Relaxed structures from a DFT study of interstitial O near the interface of monoclinic HfO2(001) on amorphous SiO2

They can include metastable forms and reference structures, such as a clean host or a free molecule. Learned potentials proposed many of the starting structures, and made any amorphous part.

A periodic cell (Hf100O357Si78, charge -2), relaxed in HSE06:
535
Lattice="11.5873 11.5557 0 -11.3424 11.5557 0 0 0 26.6217" pbc="T T T"
O 0.635 15.636 0.049
O -0.963 1.834 0.106
O 0.53 4.084 0.054
O 2.87 8.646 0.08
O 7.94 8.842 0.103
O -3.535 8.858 0.108
O -8.014 11.325 0.098
O 3.449 11.322 0.084
O -0.858 13.387 0.094
O 2.997 20.198 0.106
O 1.171 6.736 0.201
O 1.296 18.286 0.226
O -5.198 15.717 0.304
O 6.264 15.698 0.294
O 0.582 9.311 0.497
O -8.572 13.855 0.513
O 2.892 13.852 0.5
O -1.71 16.857 0.529
O 0.708 20.865 0.522
O -1.814 5.285 0.552
O -3.895 11.826 0.609
O 7.582 11.826 0.612
Hf -5.786 11.419 0.693
Hf 5.692 11.418 0.673
O -6.023 7.016 0.769
O 5.446 7.027 0.76
Hf 3.537 6.789 0.953
Hf -1.475 9.025 0.967
Hf 3.655 18.338 0.975
Hf -1.349 20.58 0.982
Hf 0.781 2.239 1.232
Hf -3.726 4.499 1.236
Hf 0.894 13.792 1.216
Hf -3.598 16.056 1.245
Hf -2.231 12.36 1.403
Hf 9.244 12.359 1.414
Hf 4.839 14.746 1.379
Hf -6.621 14.759 1.402
Hf 2.404 10.103 1.548
Hf 0.132 5.591 1.593
Hf -9.061 10.106 1.565
Hf 0.243 17.143 1.593
Hf -4.654 8.002 1.676
Hf 6.816 8.001 1.678
O 3.61 4.909 1.753
O -10.148 11.88 1.783
O 1.313 11.877 1.764
O -3.036 14.258 1.805
O 8.435 14.259 1.806
O 3.732 16.452 1.752
O -5.625 9.74 1.88
O 5.852 9.743 1.875
O -0.836 7.362 1.99
O -0.718 18.916 2.003
O 5.59 13.007 2.34
O -3.726 6.177 2.45
O -1.345 10.704 2.381
O 10.123 10.701 2.397
O -5.877 13.011 2.363
O 0.91 3.782 2.548
O 1.027 15.336 2.535
O -3.603 17.733 2.458
O -8.183 8.366 2.575
O 3.287 8.366 2.556
O -0.644 1.754 2.746
O -2.852 8.682 2.69
O 8.613 8.68 2.715
O -0.528 13.31 2.722
O 1.686 6.281 2.812
O -7.612 10.974 2.785
O 3.852 10.969 2.775
O -5.045 15.583 2.821
O 6.422 15.583 2.812
O 1.805 17.833 2.813
O -1.127 5.131 3.236
O -7.801 14.42 3.231
O 3.67 14.416 3.217
O -1.019 16.684 3.227
O 1.246 9.747 3.257
O -3.203 12.132 3.271
O 8.267 12.131 3.28
O 1.367 21.305 3.272
O -5.57 7.601 3.492
O 5.891 7.597 3.489
Hf 0.338 11.57 3.644
Hf 2.617 4.63 3.706
Hf -1.973 6.985 3.696
Hf 4.839 9.365 3.746
Hf -11.128 11.569 3.667
Hf -4.198 13.862 3.693
Hf 7.274 13.868 3.69
Hf 2.745 16.18 3.693
Hf -1.851 18.54 3.714
Hf -6.631 9.364 3.755
Hf -7.377 12.62 4.042
Hf 4.096 12.617 4.027
Hf 1.776 7.943 4.131
Hf -2.804 10.313 4.088
Hf 8.664 10.315 4.106
Hf 1.89 19.497 4.14
Hf -0.603 3.367 4.173
Hf -5.15 5.699 4.173
Hf -0.487 14.918 4.156
Hf -5.029 17.256 4.18
O -4.816 10.063 4.439
O 6.655 10.053 4.447
O -9.408 12.351 4.418
O 2.059 12.365 4.387
O -2.605 3.047 4.512
O 4.322 5.397 4.472
O -0.236 7.575 4.542
O -2.488 14.605 4.502
O 4.441 16.965 4.458
O -0.118 19.126 4.562
O -0.92 10.568 5.024
O 10.545 10.573 5.046
O -5.482 12.893 5.031
O 5.989 12.892 5.019
O 1.312 3.651 5.108
O -3.245 5.951 5.102
O 3.652 8.264 5.147
O 1.43 15.208 5.088
O -3.125 17.505 5.11
O -7.824 8.272 5.159
O -2.52 8.41 5.303
O -7.088 10.741 5.348
O 4.384 10.739 5.336
O -0.187 13.039 5.311
O -0.304 1.485 5.35
O 2.071 6.088 5.405
O -4.734 15.348 5.381
O 6.735 15.354 5.372
O 2.192 17.649 5.4
O -2.388 19.959 5.361
O 1.372 8.989 5.901
O -3.181 11.321 5.904
O 8.282 11.316 5.925
O -7.747 13.605 5.905
O 3.724 13.616 5.887
O -0.842 15.96 5.937
O 1.482 20.542 5.915
O -0.963 4.405 5.955
O -5.513 6.604 6.03
O 5.955 6.593 6.042
Hf 1.597 1.739 6.308
Hf -0.618 8.656 6.302
Hf -5.183 10.988 6.292
Hf 6.28 10.977 6.302
Hf 1.72 13.315 6.269
Hf -2.86 15.632 6.35
Hf -0.494 20.194 6.346
Hf -2.981 4.081 6.356
Hf 3.927 6.36 6.383
Hf 4.052 17.934 6.37
Hf 3.116 9.664 6.742
Hf -1.436 12 6.71
Hf 10.02 12.001 6.731
Hf -6.024 14.322 6.729
Hf 5.447 14.325 6.715
Hf 0.782 5.068 6.805
Hf -3.764 7.379 6.764
Hf -8.367 9.675 6.761
Hf 0.896 16.642 6.782
Hf -3.646 18.916 6.795
O 2.153 11.461 7
O 4.366 4.537 7.14
O 6.705 9.129 7.073
O -4.761 9.15 7.067
O -9.342 11.455 7.061
O -2.352 13.828 7.136
O 4.491 16.106 7.111
O -0.115 6.887 7.209
O 9.118 13.83 7.15
O -0.017 18.433 7.226
O -0.568 10.303 7.61
O 6.342 12.627 7.643
O -0.471 21.85 7.646
O 1.651 3.347 7.716
O 4.001 7.961 7.75
O -5.129 12.619 7.654
O 1.781 14.933 7.691
O -2.885 5.689 7.75
O -7.461 7.975 7.758
O -2.768 17.22 7.761
O -2.116 8.24 7.89
O -6.685 10.54 7.927
O 4.796 10.536 7.922
O 0.242 12.873 7.906
O 0.097 1.293 7.978
O 2.457 5.905 8.03
O -4.323 15.189 7.985
O 7.151 15.212 7.98
O 2.58 17.485 8.02
O -1.988 19.752 8.014
O 2.03 9.325 8.499
O -2.508 11.675 8.491
O 8.958 11.675 8.523
O -7.071 13.988 8.536
O 4.426 14.019 8.526
O 2.128 20.864 8.51
O -0.304 4.705 8.621
O -4.786 7.082 8.641
O -0.204 16.275 8.581
O 6.658 7.033 8.658
Hf 1.139 11.155 8.844
Hf -5.784 8.84 8.934
Hf 5.652 8.812 8.936
Hf -10.408 11.102 8.921
Hf -3.429 13.437 8.9
Hf 8.033 13.478 8.929
Hf 3.312 4.207 8.989
Hf -1.201 6.589 9.005
Hf 3.47 15.792 8.965
Hf -1.111 18.079 9.063
Hf -2.053 9.829 9.321
Hf -6.654 12.161 9.305
Hf 4.86 12.186 9.306
Hf 0.15 2.885 9.398
Hf -4.363 5.268 9.441
Hf 9.363 9.85 9.352
Hf 0.309 14.483 9.351
Hf -4.258 16.772 9.446
Hf 2.5 7.561 9.476
Hf 2.638 19.113 9.456
O 2.862 11.87 9.629
O 7.38 9.51 9.682
O -4.058 9.575 9.701
O -8.66 11.812 9.681
O 5.227 16.513 9.818
O -1.841 2.466 9.943
O 0.569 7.065 9.923
O -1.675 13.935 9.903
O -6.249 16.429 9.851
O 0.676 18.622 9.906
O -0.182 10.255 10.158
O -4.754 12.414 10.244
O 6.759 12.456 10.233
O -0.092 21.609 10.213
O 1.992 3.179 10.313
O 2.161 14.795 10.277
O -2.465 5.49 10.374
O 4.462 7.728 10.383
O -7.009 7.776 10.371
O -1.659 8.079 10.418
O -2.378 16.924 10.383
O 5.139 10.235 10.512
O -6.31 10.254 10.506
O 0.661 12.646 10.466
O -3.992 14.842 10.52
O 7.46 14.949 10.529
O 0.407 0.956 10.6
O 2.845 5.589 10.639
O 2.988 17.195 10.626
O -1.636 19.416 10.719
O 2.141 8.778 11.092
O -2.442 10.927 11.148
O 8.938 10.881 11.095
O -7.04 13.172 11.073
O 4.488 13.211 11.062
O 2.254 20.372 11.105
O -0.079 15.462 11.22
O -0.231 3.876 11.286
Hf -2.264 3.827 11.502
O -4.709 6.12 11.495
Hf -9.069 12.743 11.55
Hf 2.489 12.793 11.542
O -4.625 17.634 11.508
Hf 4.693 5.899 11.641
Hf 0.093 8.348 11.634
Hf -4.354 10.445 11.603
Hf 7.022 10.387 11.603
Hf -2.12 15.191 11.567
Hf 4.896 17.497 11.621
Hf -0.681 11.75 11.697
Hf 0.253 19.75 11.693
Hf -5.221 13.75 11.79
Hf 3.882 9.426 11.948
Hf -7.587 9.472 11.887
Hf 6.313 13.737 11.872
Hf 10.689 11.402 11.956
Hf 1.708 16.168 12.01
Hf 1.507 4.606 12.07
O 3.037 11.122 12.252
O 7.562 8.693 12.357
O -3.938 8.764 12.407
O -8.434 11.131 12.357
Hf -2.915 18.541 12.389
O -6.337 15.406 12.492
O 5.25 15.503 12.509
O 1.356 6.775 12.582
O 1.616 18.425 12.596
Hf -2.986 7.054 12.655
O -0.095 10.14 12.654
O 2.533 2.853 12.834
O 6.758 12.028 12.84
O -1.702 13.282 12.784
O 2.747 14.516 12.794
O -0.296 21.269 12.775
O -1.174 7.627 12.931
O 3.946 7.572 12.942
O -4.104 12.239 12.863
O 8.113 14.33 12.911
O -7.416 7.715 12.983
O 0.857 12.278 13.04
O -3.76 14.644 13.034
O -5.986 10.522 13.072
O -1.978 16.438 13.109
O -1.97 5.04 13.151
O 5.402 10.179 13.161
O -10.653 12.169 13.184
O -0.84 18.555 13.156
O 3.238 5.297 13.259
O 9.466 12.178 13.314
O 3.454 16.955 13.254
Si -7.37 14.666 13.536
Si 4.183 14.764 13.542
Si 2.644 6.789 13.572
O -6.554 13.157 13.602
Si -3.093 13.297 13.634
O 5.005 13.326 13.598
O 0.629 16.3 13.643
Si 2.89 18.441 13.585
O 0.587 4.614 13.818
Si -0.73 17.08 13.934
Si 5.461 11.64 14.015
Si 8.998 13.498 14.049
O 1.703 9.503 14.059
Si 0.76 10.948 14.065
O -1.246 2.83 14.187
Si -6.278 11.614 14.227
Si -0.919 4.413 14.271
O 1.788 21.385 14.312
O -3.228 18.451 14.384
O -3.441 6.832 14.546
Si -10.578 11.286 14.526
O 4.058 11.379 14.828
O -0.682 10.767 14.914
O 2.36 7.231 15.097
O -7.459 11.027 15.123
O -7.469 15.03 15.066
O 3.987 15.177 15.055
O 2.515 18.964 15.072
O 10.922 10.968 15.23
O -3.117 13.278 15.258
O 1.573 11.628 15.388
O -5.146 11.814 15.353
O 6.404 11.754 15.355
Si 1.819 8.717 15.484
O 8.283 13.467 15.503
O -0.91 16.861 15.536
O 9.049 9.048 15.607
Si 1.804 20.341 15.558
O -9.72 12.003 15.723
O -1.113 4.824 15.81
O -2.279 8.842 15.8
Si -3.064 19.174 15.794
Si -3.148 7.491 15.967
Si 2.991 11.147 15.965
O 0.273 20.12 15.998
Si -0.932 9.68 16.066
Si -0.905 21.247 16.087
O 0.354 8.68 16.159
Si -4.423 12.957 16.212
Si -8.501 11.12 16.331
Si 6.959 12.93 16.28
O 6.824 7.82 16.45
O 2.864 9.558 16.382
O -5.337 14.29 16.428
O 5.96 14.203 16.513
Si -6.741 15.113 16.487
Si 4.632 15.123 16.517
O -4.58 7.811 16.61
O -8.965 9.6 16.712
O 4.764 5.131 16.78
O 4.904 16.676 16.873
O -2.263 18.38 16.996
O -2.439 6.557 17.099
Si -1.048 17.327 17.072
Si -1.219 5.526 17.24
O 3.412 11.926 17.319
O -1.101 10.415 17.489
O -7.787 14.498 17.545
O 3.49 14.563 17.507
O 0.143 6.316 17.608
O -7.905 11.86 17.627
O 0.343 18 17.55
O -1.045 21.74 17.605
O -6.858 7.694 17.709
O 4.606 7.66 17.688
O -4.114 12.344 17.676
Si 6.112 8.278 17.802
O 7.263 12.322 17.756
Si 4.214 6.108 17.949
Si -5.372 8.34 17.877
O -5.208 9.937 17.865
O 6.343 9.859 17.918
Si 4.375 17.69 18.01
O 2.641 5.945 18.194
O -1.305 16.186 18.243
O 2.803 17.54 18.25
Si 3.106 13.188 18.251
Si -8.244 13.234 18.418
O -1.44 4.48 18.481
Si -4.421 11.091 18.68
Si 7.035 11.058 18.749
O 1.552 13.181 18.677
O 1.527 1.717 18.766
Si 1.202 6.28 18.818
Si 1.34 17.877 18.802
Si -1.385 10.577 19.049
Si 10.086 10.576 19.135
O 6.686 7.648 19.2
O 5.008 5.604 19.263
O -4.826 7.812 19.323
O -2.992 10.628 19.291
O 5.191 17.25 19.333
O 8.489 10.706 19.401
O 10.897 11.935 19.462
O 4.057 13.128 19.545
O 1.287 7.685 19.593
O -0.67 11.923 19.553
O 1.381 19.252 19.624
O -7.35 13.273 19.748
Si -0.62 15.909 19.716
O 0.786 16.708 19.766
Si 0.442 1.42 19.937
Si -0.687 4.303 19.919
O 0.696 5.149 19.865
O -0.728 9.357 19.897
O 5.971 11.32 19.938
O -5.449 11.419 19.877
Si 0.485 12.992 19.873
O -0.314 14.371 20.042
Si 6.159 6.394 20.06
Si -5.272 6.501 20.148
O -0.591 20.981 20.066
O -0.338 2.779 20.268
O -3.952 16.967 20.348
O -3.994 5.563 20.403
O 1.807 10.094 20.443
Si 0.712 8.888 20.473
O -9.579 10.038 20.493
Si 0.858 20.441 20.544
Si 4.907 12.308 20.626
Si -6.478 12.326 20.71
O -1.539 16.405 20.957
O -1.62 4.822 21.136
O 1.309 12.532 21.211
O -10.084 12.454 21.251
O 5.862 13.338 21.415
O 5.469 6.802 21.48
O 3.79 11.531 21.544
Si -3.124 5.016 21.648
O -5.972 6.866 21.573
Si -9.184 11.146 21.617
Si 2.192 11.207 21.572
O -7.586 11.473 21.569
O -5.484 13.255 21.564
Si -3.003 16.553 21.582
O 0.538 8.45 22.031
O -6.108 15.738 22.006
O 5.316 15.797 21.994
O 7.819 15.145 22.143
O 0.711 19.975 22.091
O -3.579 15.14 22.192
Si 6.309 14.565 22.332
Si -5.082 14.551 22.408
Si 5.034 5.69 22.569
Si 5.143 17.282 22.615
O -3.046 17.741 22.706
O -3.173 6.156 22.816
O 1.716 10.569 23.007
O 3.539 5.822 23.099
O -9.663 10.527 23.056
O 3.645 17.417 23.134
Si 0.736 9.305 23.389
Si 0.907 20.846 23.434
O 6.123 13.994 23.846
O -5.495 5.814 23.921
O -0.698 9.799 23.923
O -5.282 14.044 23.94
O -5.347 17.393 23.86
Si -3.955 18.163 23.997
O -0.519 21.376 23.954
Si -4.108 6.589 24.078
O -4.383 8.155 24.295
O 7.11 8.17 24.251
O -1.214 12.242 24.316
O 10.261 12.251 24.333
O -0.21 2.973 24.42
O 1.677 4.723 24.358
O -0.115 14.529 24.413
O 1.807 16.236 24.359
O -3.191 10.394 24.474
O 8.31 10.387 24.479
Si 3.198 5.186 24.558
O 1.317 8.389 24.585
O -7.814 12.982 24.595
O 3.619 12.975 24.576
Si 3.316 16.73 24.573
O 1.461 19.915 24.623
O -0.807 5.468 24.77
Si -1.664 10.75 24.78
Si 9.831 10.755 24.799
O -0.655 17.044 24.758
Si -6.55 13.995 24.915
Si 4.896 13.972 24.874
O -7.238 15.443 24.921
O 4.236 15.433 24.905
Si 0.316 4.358 25.072
Si 0.434 15.905 25.064
Si -0.363 1.603 25.212
Si -0.259 13.154 25.201
Si -4.203 9.426 25.302
Si 7.285 9.417 25.288
O -3.207 17.59 25.318
O -3.366 6.022 25.411
O 3.446 6.225 25.707
O -5.527 10.222 25.712
O 5.962 10.216 25.698
O -10.211 12.611 25.671
O 1.238 12.617 25.669
O 3.553 17.75 25.74
Si -1.797 6.2 25.809
Si -1.664 17.77 25.783
O -1.343 7.709 26.006
Si -8.58 12.648 25.987
Si 2.872 12.642 25.977
O -1.201 19.274 26.01
Si 1.373 8.215 26.186
Si 1.5 19.764 26.22
O 5.317 13.38 26.342
O -1.498 10.753 26.394
O 9.981 10.757 26.414
O -6.151 13.396 26.383
